GaMoO2 (P2/c); r2SCAN; density: 7.10 g/cm3; decomposition energy (negative if stable): 257 meV/atom; crystal binding energy relative to isolated atoms: 4.97 eV atom⁻¹; N(E_F): 0.23 per eV per atom
tetragonal Li3Ba2MgSb4 (P-4m2, No. 115); r2SCAN; density: 4.95 g/cm3; decomposition energy (negative if stable): -20 meV/atom; crystal binding energy relative to isolated atoms: 3.04 eV atom⁻¹; N(E_F): 0.08 per eV per atom
tetragonal Mn5Si3O12 (I41/a, No. 88); r²SCAN+U; density: 4.41 g/cm3; decomposition energy (negative if stable): 40 meV/atom
triclinic Be2(BO3)(OH)·H2O (P1, No. 1); r²SCAN+rVV10; density: 2.09 g/cm3; decomposition energy (negative if stable): -1 meV/atom; crystal binding energy relative to isolated atoms: 5.35 eV atom⁻¹ [lab value: Be2(BO3)(OH)(H2O) (berborite): density 2.05 g/cm³]
Mg8Al15RuO32 (R-3m); r2SCAN; density: 3.76 g/cm3; decomposition energy (negative if stable): 14 meV/atom; crystal binding energy relative to isolated atoms: 6.08 eV atom⁻¹
ZnBeS2 (R3m); r2SCAN; density: 3.39 g/cm3; decomposition energy (negative if stable): 51 meV/atom; crystal binding energy relative to isolated atoms: 3.85 eV atom⁻¹
K3AuSn4 (Pmmn); r2SCAN; density: 4.41 g/cm3; decomposition energy (negative if stable): -41 meV/atom; crystal binding energy relative to isolated atoms: 2.74 eV atom⁻¹
tetragonal LiAcN (P4/nmm, No. 129); r²SCAN+rVV10; density: 6.53 g/cm3; decomposition energy (negative if stable): -14 meV/atom; crystal binding energy relative to isolated atoms: 4.34 eV atom⁻¹; N(E_F): 0.32 per eV per atom
Li3Ti2V3O10 (P-1); r²SCAN+U; density: 3.91 g/cm3; decomposition energy (negative if stable): 45 meV/atom
Sc4Pb2C (I4/mmm); r2SCAN; density: 6.66 g/cm3; decomposition energy (negative if stable): -20 meV/atom; crystal binding energy relative to isolated atoms: 4.96 eV atom⁻¹; N(E_F): 0.08 per eV per atom
rhombohedral Co3FeS8 (R-3, No. 148); r2SCAN; density: 4.89 g/cm3; decomposition energy (negative if stable): 12 meV/atom; crystal binding energy relative to isolated atoms: 4.00 eV atom⁻¹; N(E_F): 0.30 per eV per atom
Li2CaGeO4 (I-42m); r²SCAN+rVV10; density: 3.70 g/cm3; decomposition energy (negative if stable): -23 meV/atom; crystal binding energy relative to isolated atoms: 5.09 eV atom⁻¹
monoclinic Hg3SeS2 (C2, No. 5); r2SCAN; density: 7.85 g/cm3; decomposition energy (negative if stable): 3 meV/atom; crystal binding energy relative to isolated atoms: 1.88 eV atom⁻¹
tetragonal Th4Si3S (I4/mmm, No. 139); r²SCAN+rVV10; density: 8.18 g/cm3; decomposition energy (negative if stable): -4 meV/atom; crystal binding energy relative to isolated atoms: 6.46 eV atom⁻¹; N(E_F): 0.41 per eV per atom
hexagonal VMo7S16 (P-6m2, No. 187); r²SCAN+rVV10; density: 4.78 g/cm3; decomposition energy (negative if stable): 9 meV/atom; crystal binding energy relative to isolated atoms: 5.00 eV atom⁻¹; N(E_F): 0.17 per eV per atom
rock-salt thorium monoselenide; r2SCAN; density: 9.84 g/cm3; decomposition energy (negative if stable): 8 meV/atom; crystal binding energy relative to isolated atoms: 5.95 eV atom⁻¹; N(E_F): 0.72 per eV per atom [lab value: density 10.18 g/cm³ (NaCl type, X-ray density, X-ray diffraction)]
orthorhombic PrLuSe3 (Pnma, No. 62); r²SCAN+rVV10; density: 6.88 g/cm3; decomposition energy (negative if stable): 17 meV/atom
trigonal Mg4HgSe5 (P3m1, No. 156); r²SCAN+rVV10; density: 4.32 g/cm3; decomposition energy (negative if stable): 27 meV/atom; crystal binding energy relative to isolated atoms: 3.35 eV atom⁻¹
Li3Rh2Ga (P-3m1); r2SCAN; density: 6.17 g/cm3; decomposition energy (negative if stable): 66 meV/atom; crystal binding energy relative to isolated atoms: 3.41 eV atom⁻¹; N(E_F): 0.30 per eV per atom
spinel cadmium gallate (Fd-3m, No. 227); r2SCAN; density: 6.57 g/cm3; decomposition energy (negative if stable): -12 meV/atom; crystal binding energy relative to isolated atoms: 4.45 eV atom⁻¹ [lab value: density 6.62 g/cm³ (spinel, X-ray density)]
NaTlBi (Pnma); r²SCAN+rVV10; density: 8.18 g/cm3; decomposition energy (negative if stable): 45 meV/atom; crystal binding energy relative to isolated atoms: 2.23 eV atom⁻¹; N(E_F): 0.25 per eV per atom
monoclinic Rb3TcN3 (P21/c, No. 14); r2SCAN; density: 4.32 g/cm3; decomposition energy (negative if stable): -38 meV/atom; crystal binding energy relative to isolated atoms: 3.61 eV atom⁻¹
orthorhombic CsLaZnTe3 (Cmcm, No. 63); r2SCAN; density: 5.02 g/cm3; decomposition energy (negative if stable): -4 meV/atom; crystal binding energy relative to isolated atoms: 3.52 eV atom⁻¹ [lab value: density 5.248 g/cm³ (orthorhombic, 153 K, calculated from X-ray cell)]
tetragonal FeGaAl (I4mm, No. 107); r2SCAN; density: 6.53 g/cm3; decomposition energy (negative if stable): 68 meV/atom; crystal binding energy relative to isolated atoms: 3.82 eV atom⁻¹; N(E_F): 0.03 per eV per atom